Computed values

[r2SCAN+rVV10] Na₂Ru₃Rh₃P₅ in I-4m2, No. 119: states at Fermi level = 0.288 per eV per atom
[r2SCAN+rVV10] Ca₃La₈N₉H₂ in C2/m, No. 12: states at Fermi level = 0.176 per eV per atom
[r²SCAN] RhGeAs in Pmn21: states at Fermi level = 0.193 per eV per atom
[GGA-PBE] Cs2Ba8Pt3Au7 in Amm2: states at Fermi level = 0.50 per eV per atom
[r²SCAN] Nb₂MoB₆ in P6/mmm, No. 191: states at Fermi level = 0.32 per eV per atom